Relaxed structures from a DFT study of these cases:
- the Ti-N pair (Ti on Al's site and interstitial N) in RuAl (Pm-3m); CsCl type structure, 108-site supercell
- Ti on Al's site in RuAl (Pm-3m); CsCl type structure, 108-site supercell
- interstitial N in RuAl (Pm-3m); CsCl type structure, 108-site supercell

They can include metastable forms, forms that only their symmetry keeps from distorting, and reference structures, such as a clean host or a free molecule. Many lattices were held, and may come from another functional. Learned potentials proposed many of the starting structures, and made any amorphous part.

A supercell with Ti in place of Al and interstitial N (53 Al, 1 N, 54 Ru and 1 Ti atoms), relaxed in r2SCAN:
109
Lattice="8.9484 0 8.9484 0 8.9484 8.9484 -8.9484 0 8.9484" pbc="T T T"
Al -1.485 1.491 4.431
Al 1.48 1.491 4.486
Ru -2.991 0.008 5.957
Ru -0.03 0.005 5.968
Ru -0.03 2.978 5.968
Ru 2.981 2.984 5.972
Ru 0 5.966 5.97
Al 1.489 4.477 7.443
Al -1.489 1.491 7.491
Al 1.479 1.491 7.452
Al 4.474 1.491 7.46
Al -1.494 4.471 7.464
Ti -4.474 1.491 7.774
Ru 2.975 2.991 8.932
Ru 0 5.966 8.935
Ru -5.998 3.015 9.027
Ru -2.951 3.015 9.027
Ru -0.004 2.986 8.95
Ru -2.979 5.962 8.95
Ru 2.979 5.969 8.95
Ru 0.004 8.945 8.95
Al 1.477 1.491 10.424
Al 4.474 1.491 10.373
Al 7.471 1.491 10.424
Al 1.473 4.493 10.422
Al 4.474 4.488 10.424
Al -1.473 7.438 10.422
Al -7.478 1.491 10.472
Al -4.474 1.491 10.53
Al -1.471 1.491 10.472
Al -4.474 4.495 10.472
Al -1.465 4.5 10.466
Al 1.465 7.431 10.466
Ru -0.001 2.991 11.935
Ru 2.952 3.014 11.878
Ru 5.996 3.014 11.878
Ru -2.974 5.965 11.935
Ru 2.974 5.967 11.935
Ru -2.952 8.918 11.878
Ru 0.001 8.94 11.935
Ru -5.975 2.992 11.957
Ru -2.974 2.992 11.957
Ru 0 5.966 11.951
Ru 2.974 8.939 11.957
Al 4.474 1.491 13.025
Al -4.474 1.491 13.433
Al -1.48 1.491 13.435
Al 1.485 1.491 13.379
Al -7.459 4.476 13.448
Al -4.474 4.486 13.435
Al -1.49 4.476 13.448
Al 1.489 4.477 13.42
Al 4.474 4.481 13.379
Al 7.46 4.477 13.42
Al 4.474 7.445 13.435
Al -4.474 7.45 13.379
Al -1.489 7.454 13.42
Al 1.49 7.455 13.448
N 4.474 1.491 14.838
Ru 0.03 0.005 14.916
Ru 2.991 0.008 14.905
Ru -2.981 2.984 14.92
Ru 0.03 2.978 14.916
Ru 2.991 2.974 14.905
Ru 5.957 2.974 14.905
Ru 2.988 5.936 14.916
Ru 5.961 5.936 14.916
Ru -5.961 5.995 14.916
Ru -2.988 5.995 14.916
Ru 0 5.966 14.919
Ru 2.981 8.947 14.92
Ru 5.967 8.947 14.92
Al -1.479 1.491 16.401
Al 1.489 1.491 16.439
Al -4.474 4.487 16.401
Al -1.489 4.477 16.391
Al 1.494 4.471 16.412
Al 4.474 4.476 16.439
Al 4.474 7.444 16.401
Al -7.454 7.46 16.412
Al -4.474 7.455 16.439
Al -1.494 7.46 16.412
Al 1.489 7.455 16.391
Al 7.459 7.455 16.391
Ru -2.975 2.991 17.88
Ru 0.004 2.986 17.899
Ru -2.979 5.969 17.899
Ru 0 5.966 17.883
Ru 2.979 5.962 17.899
Ru -0.004 8.945 17.899
Ru 2.975 8.94 17.88
Ru 5.974 8.94 17.88
Ru -5.998 8.917 17.975
Ru -2.951 8.917 17.975
Al -1.473 4.493 19.371
Al 1.465 4.5 19.415
Al -4.474 7.436 19.421
Al -1.465 7.431 19.415
Al 1.473 7.438 19.371
Al 4.474 7.443 19.372
Ru 2.952 8.918 20.826
Ru 0.001 2.991 20.883
Ru -2.974 5.967 20.883
Ru 0 5.966 20.9
Ru 2.974 5.965 20.883
Ru -2.974 8.939 20.906
Ru -0.001 8.94 20.883
Al -1.49 7.455 22.396
Al 1.489 7.454 22.368

A supercell with Ti in place of Al and interstitial N (53 Al, 1 N, 54 Ru and 1 Ti atoms), relaxed in r2SCAN:
109
Lattice="8.9484 0 8.9484 0 8.9484 8.9484 -8.9484 0 8.9484" pbc="T T T"
Al -1.482 1.529 4.468
Al 1.481 1.486 4.473
Ru -0.03 0.001 5.959
Ru 2.982 0.004 5.969
Ru 5.966 0.004 5.969
Ru -0.001 2.984 5.971
Ru 2.978 2.963 5.974
Ru -0.001 5.965 5.968
Ti -4.474 1.531 7.497
Al -1.494 1.495 7.456
Al 1.486 1.474 7.459
Al 4.474 1.486 7.469
Al -1.47 4.494 7.471
Al 1.475 4.461 7.471
Ru -8.946 0.001 8.948
Ru -0.002 0.001 8.948
Ru -0.003 2.971 8.947
Ru 2.978 2.985 8.944
Ru -2.978 5.961 8.944
Ru 0.001 5.978 8.948
Ru 2.98 5.967 8.949
Ru 2.989 0.001 8.975
Ru 5.959 0.001 8.975
Ru -2.965 2.998 8.966
Al -7.469 1.476 10.447
Al -4.474 1.483 10.438
Al -1.48 1.476 10.447
Al 1.489 1.5 10.438
Al 4.474 1.534 10.433
Al 7.46 1.5 10.438
Al -4.474 4.468 10.439
Al -1.464 4.472 10.434
Al 1.478 4.487 10.422
Al 4.474 4.489 10.432
Al -1.492 7.451 10.435
Al 1.477 7.463 10.448
Ru 2.987 0 11.928
Ru 5.961 0 11.928
Ru -5.973 2.966 11.923
Ru -2.976 2.966 11.923
Ru -0.001 2.987 11.928
Ru 2.959 3.026 11.907
Ru 5.99 3.026 11.907
Ru -2.957 5.923 11.907
Ru 0.002 5.965 11.929
Ru 2.975 5.983 11.926
Ru -0.029 8.946 11.938
Ru 2.978 8.947 11.928
Al -4.474 1.488 13.418
Al -1.481 1.486 13.422
Al 1.482 1.529 13.416
Al 4.474 1.819 13.421
Al -4.474 4.42 13.423
Al -7.463 4.458 13.426
Al -1.486 4.458 13.426
Al 1.476 4.495 13.415
Al 4.474 4.531 13.415
Al 7.472 4.495 13.415
Al -4.474 7.117 13.42
Al -1.482 7.413 13.416
Al 1.485 7.465 13.427
Al 4.474 7.461 13.422
Ru 0.03 0.001 14.907
Ru -2.978 2.963 14.922
Ru 0.001 2.984 14.919
Ru 2.95 3.036 14.926
Ru 5.998 3.036 14.926
Ru -5.989 5.925 14.941
Ru -2.959 5.925 14.941
Ru 0.001 5.965 14.916
Ru 2.978 5.981 14.921
Ru 5.97 5.981 14.921
Ru -2.983 8.942 14.895
Al -1.486 1.474 16.408
Al 1.494 1.495 16.405
Al -4.474 4.463 16.413
Al -1.475 4.461 16.42
Al 1.47 4.494 16.419
Al 4.474 4.488 16.413
Al -4.474 7.43 16.413
Al -7.461 7.45 16.402
Al -1.488 7.45 16.402
Al 1.488 7.474 16.407
Al 4.474 7.462 16.414
Al 7.461 7.474 16.407
Ru -2.978 2.985 17.893
Ru 0.003 2.971 17.895
Ru 2.965 2.998 17.915
Ru -2.98 5.967 17.897
Ru -0.001 5.978 17.896
Ru 2.978 5.961 17.892
Ru -5.978 8.933 17.893
Ru -2.97 8.933 17.893
Al -1.478 4.487 19.37
Al 1.464 4.472 19.382
Al 4.474 7.414 19.38
Al -4.474 7.457 19.388
Al -1.477 7.463 19.396
Al 1.492 7.451 19.383
Ru 0.001 2.987 20.876
Ru 2.957 5.923 20.855
Ru -2.975 5.983 20.874
Ru -0.002 5.965 20.877
Ru -2.978 8.947 20.876
Ru 0.029 8.946 20.886
Al 1.482 7.413 22.365
Al -1.485 7.465 22.375
N 4.474 8.939 22.353
Ru 2.983 8.942 23.843

A supercell with Ti in place of Al and interstitial N (53 Al, 1 N, 54 Ru and 1 Ti atoms), relaxed in r2SCAN:
109
Lattice="8.9484 0 8.9484 0 8.9484 8.9484 -8.9484 0 8.9484" pbc="T T T"
Ru -0.024 2.961 3.025
Al -1.5 1.477 4.48
Al 1.491 1.484 4.487
Ru -0.006 0.004 5.963
Ru 2.989 0.004 5.965
Ru 5.965 0 5.979
Ru -0.008 2.976 5.983
Ru 2.991 2.974 5.985
Ru -0.006 5.972 5.981
Ti -4.465 1.482 7.45
Al -1.494 1.488 7.472
Al 1.489 1.483 7.463
Al 4.478 1.487 7.475
Al -1.493 4.481 7.463
Al 1.49 4.476 7.461
Ru 5.966 0 8.948
Ru -0.005 2.98 8.948
Ru 2.987 2.979 8.945
Ru -5.982 0.011 8.961
Ru -2.994 2.999 8.961
Ru -0.002 5.968 8.952
Al -4.471 1.489 10.441
Al -1.487 1.488 10.431
Al 1.491 1.483 10.434
Al 4.477 1.489 10.423
Al 7.456 1.491 10.447
Al -1.492 4.482 10.443
Al 1.495 4.47 10.433
Al 4.482 4.474 10.434
Al -1.496 7.462 10.422
Al 1.484 7.458 10.443
Al -7.464 1.487 10.482
Al -4.47 4.481 10.482
Ru -5.96 -0.001 11.931
Ru -2.984 0.001 11.919
Ru -0.004 0.001 11.934
Ru 2.988 0.004 11.935
Ru 5.964 0.001 11.921
Ru -2.982 2.977 11.931
Ru -0.005 2.979 11.915
Ru 2.99 2.975 11.916
Ru 5.961 2.977 11.935
Ru -2.98 5.969 11.932
Ru -0.006 5.971 11.914
Ru 2.987 5.971 11.915
Ru 5.964 5.97 11.934
Ru -0.004 8.945 11.932
Ru -5.94 2.958 11.972
Ru -5.944 5.989 11.974
Al -4.459 1.476 13.434
Al -1.506 1.477 13.409
Al 1.485 1.483 13.405
Al 4.489 1.477 13.414
Al -4.467 4.474 13.435
Al -1.503 4.471 13.411
Al 1.484 4.482 13.363
Al 4.482 4.481 13.405
Al 7.457 4.483 13.428
Al -4.46 7.465 13.428
Al -1.498 7.463 13.397
Al 1.494 7.468 13.411
Al 4.489 7.472 13.409
Al -7.453 4.471 13.478
Ru -2.987 2.976 14.914
Ru -0.024 2.959 14.871
Ru 2.993 2.973 14.859
Ru 5.982 2.992 14.899
Ru -5.959 5.973 14.931
Ru -2.986 5.971 14.911
Ru -0.026 5.991 14.867
Ru 3.006 5.989 14.871
Ru 5.967 5.969 14.914
Ru -2.967 8.932 14.908
Al 1.484 4.482 16.075
Al -1.489 1.492 16.401
Al 1.493 1.488 16.37
Al -4.465 4.477 16.412
Al -1.498 4.476 16.364
Al 4.478 4.472 16.37
Al -7.464 7.459 16.411
Al -4.471 7.459 16.42
Al -1.486 7.452 16.396
Al 1.49 7.464 16.364
Al 4.474 7.455 16.401
Al 7.456 7.458 16.422
Ru 0.007 0.026 17.896
Ru -2.956 2.988 17.895
Ru -0.001 2.989 17.897
Ru 2.971 2.995 17.913
N 1.479 4.487 17.897
Ru -5.962 5.971 17.897
Ru -2.956 5.962 17.896
Ru -0.002 5.967 17.898
Ru 2.976 5.966 17.897
Ru 5.939 5.959 17.896
Ru -2.966 8.932 17.909
Ru 0.003 8.922 17.896
Ru 2.977 8.921 17.895
Al -1.501 4.473 19.427
Al -1.483 7.449 19.408
Al -4.471 7.452 19.38
Al 1.493 7.467 19.427
Al 4.475 7.458 19.395
Al 1.489 4.477 19.721
Ru -0.023 5.988 20.922
Al -1.508 7.474 22.386
Al 1.483 7.457 22.376
Ru 2.973 8.932 23.848
Ru -0.004 8.947 23.862
